We ran DLPNO-CCSD(T)/CBS//B3LYP-D4 plus ωB97M-V/SMD solvation on the aqueous reaction HF + GeH2F(GeH3) → GeHF2(GeH3) + H2 (undissociated molecules at 1 mol/L in pure water, no explicit solvent) (remark: checked against only a few measurements; the continuum hydrates HF too weakly) and found that its ΔrG(25 °C) is -37.2 kJ mol⁻¹. We ran ωB97M-V//r²SCAN+rVV10 on the reaction HfCl4 → HfCl3* + Cl* on amorphous Al2O3 surface with an OH density of 7.2 nm⁻² (1.11 nm² surface unit cell) (remark: r2SCAN+rVV10 missed its lab check on barriers; one patch of a glass that a learned potential made; other bonds change too; the slab has a lower form) and found that its ETS relative to the separated reactants is -2.65 eV. When the aqueous cleavage of the Si-Cl bond of SiH3-Cl by water (helped by HF) (3 further explicit waters, etchant at 1 mol/L, associative path) is calculated with ωB97M-V/C-PCM//B3LYP-D4 (remark: this method missed its lab check; no saddle was found, so a constrained structure stands in for it), the activation free energy from the separated reactants to the first transition state (Si–O bond formation) at 25 °C is 31.0 kJ mol⁻¹. We ran r²SCAN on HSE06 geometries on Sc on Si's site in diamond cubic Si (Fd-3m) (charge 0, spin 1/2, about Cs symmetry, nucleus: Si with 3 Si at 2.32 Å and 1 Sc at 2.67 Å, with the most spin) (remark: sensitive to the k-mesh) and found that its Voronoi atomic spin population ρ is 0.339 electrons. When the reaction OH(surface) + 1/2 F2(g) → F(surface) + 1/2 O2(g) + 1/2 H2(g) on α-quartz SiO2(0001), 9.7 geminal silanols/nm², after 6.3 OH/nm² were exchanged for F (surface unit cell of 1.44 nm²) is calculated with rev-vdW-DF2//r²SCAN+rVV10 (remark: not checked against measurements), the average reaction energy from zero to this coverage is -0.45 eV. We ran LAK with a full core hole on r²SCAN geometries on an O atom (neighbours Ga at 1.78 Å (which has 3 O), Zn at 1.96 Å (4 O), Zn at 2.02 Å (4 O); 3.41 Å from the defect) at an O vacancy (charge +2; the missing O was bonded to 1 In, 1 Ga and 2 Zn; nearest metals Zn at 2.4 Å, In at 2.5 Å, Zn at 2.7 Å, Zn at 2.9 Å and Ga at 3.0 Å) in amorphous InGaZnO_x (In/Ga/Zn molar ratio 1/1/2) (1 eV broadening, energies calibrated against the measured ZnO peak) (remark: not checked against measurements; a learned potential made the glass; includes a lasting rearrangement of the glass) and found that its cross section at the 1st of 3 maxima in the O K-edge NEXAFS spectrum is 0.86 Mb, its σ_peak (O K-edge, 2nd of 3 peaks) is 0.71 Mb and its peak absorption cross section σ_peak at the oxygen K edge (3rd peak out of 3) is 0.76 Mb. We ran LAK on r²SCAN geometries on a Ga atom (neighbours O at 1.82, 1.83, 1.90 and 1.93 Å; nearest metal Ga at 3.01 Å; 3.19 Å from the defect) at interstitial H (charge 0; as H on metal; nearest metals Zn at 1.7 Å, Zn at 2.8 Å, Ga at 3.2 Å, Ga at 3.3 Å and Ga at 3.4 Å) in amorphous Ga-Zn-O with Ga:Zn = 2:1 (remark: a learned potential made the glass; this form is never the stable one in HSE06) and found that its Ns↑ − Ns↓ in the atom's PAW sphere is 0.000 electrons, its p spin population ρp inside the atom's PAW sphere is -0.001 electrons and its net spin of d character in the atom's projector augmented-wave sphere is 0.000 electrons. We ran optB88-vdW//rev-vdW-DF2 on the reaction Ru(C2H5)Cp(CO)2* + O* → Ru(C2H4)Cp(CO)2* + OH* on Ru(10-15) (remark: the same calculation in rev-vdW-DF2 missed its lab check) and found that its Ea relative to separately adsorbed reactants is 2.13 eV.